Ca2TaPt4Ge3 in P-4m2 was studied in r2SCAN meta-GGA, where its colour CIELAB (L*) equals 73, its colour CIELAB (a*) equals 1, its colour CIELAB (b*) equals -3 and its colour CIELAB (C*) equals 3. Within r2SCAN meta-GGA, MgAu11 in Cmmm is found to have a colour CIELAB (L*) of 86, a colour CIELAB (a*) of 11, a colour CIELAB (b*) of 26 and a colour CIELAB (C*) of 28. Pt12In3Ga in P4/mmm was studied in r2SCAN meta-GGA, where its colour CIELAB (L*) equals 85, its colour CIELAB (a*) equals -6, its colour CIELAB (b*) equals 5 and its colour CIELAB (C*) equals 8. Within r2SCAN meta-GGA, Zr4InGa in P4/mcc is found to have a colour CIELAB (L*) of 76, a colour CIELAB (a*) of 0.00, a colour CIELAB (b*) of 1 and a colour CIELAB (C*) of 1. Within r2SCAN meta-GGA, Cm3CoAl3Ge2 in P-62m is found to have a colour CIELAB (L*) of 77, a colour CIELAB (a*) of 1, a colour CIELAB (b*) of 0.00 and a colour CIELAB (C*) of 1. HfGa2Al3 in P-4m2 was studied in r2SCAN meta-GGA, where its colour CIELAB (L*) equals 82, its colour CIELAB (a*) equals 0.00, its colour CIELAB (b*) equals 4 and its colour CIELAB (C*) equals 4. Cu2Si in I41/amd was studied in r2SCAN meta-GGA, where its colour CIELAB (L*) equals 84, its colour CIELAB (a*) equals 3, its colour CIELAB (b*) equals 5 and its colour CIELAB (C*) equals 6. Within r2SCAN meta-GGA, Sr2CuIn7 in P-4m2 is found to have a colour CIELAB (L*) of 82, a colour CIELAB (a*) of 4, a colour CIELAB (b*) of -4 and a colour CIELAB (C*) of 6. Within r2SCAN meta-GGA, Ba2Au7Bi in P-4m2 is found to have a colour CIELAB (L*) of 77, a colour CIELAB (a*) of 0.00, a colour CIELAB (b*) of 8 and a colour CIELAB (C*) of 8. Au2ZrSn in I4/mmm was studied in r2SCAN meta-GGA, where its colour CIELAB (L*) equals 83, its colour CIELAB (a*) equals -2, its colour CIELAB (b*) equals 3 and its colour CIELAB (C*) equals 3. Within r2SCAN meta-GGA, Sc8CP3Se4 in R-3m is found to have a colour CIELAB (L*) of 64, a colour CIELAB (a*) of -2, a colour CIELAB (b*) of -2 and a colour CIELAB (C*) of 3. RhSnS3 in P21/m was studied in r2SCAN+rVV10, where its colour CIELAB (L*) equals 69, its colour CIELAB (a*) equals 1, its colour CIELAB (b*) equals 1 and its colour CIELAB (C*) equals 1. Within r2SCAN meta-GGA, Hf3Pt12Sn in P4/mmm is found to have a colour CIELAB (L*) of 80, a colour CIELAB (a*) of 4, a colour CIELAB (b*) of -2 and a colour CIELAB (C*) of 4. LaFe in R-3m was studied in r2SCAN+rVV10, where its colour CIELAB (L*) equals 80, its colour CIELAB (a*) equals -3, its colour CIELAB (b*) equals 0.00 and its colour CIELAB (C*) equals 3. Ca2Rh5B4 in Fmmm was studied in r2SCAN meta-GGA, where its colour CIELAB (L*) equals 75, its colour CIELAB (a*) equals 1, its colour CIELAB (b*) equals 5 and its colour CIELAB (C*) equals 5. Within r2SCAN meta-GGA, HfZr3Au2 in P4mm is found to have a colour CIELAB (L*) of 79, a colour CIELAB (a*) of 3, a colour CIELAB (b*) of -2 and a colour CIELAB (C*) of 3.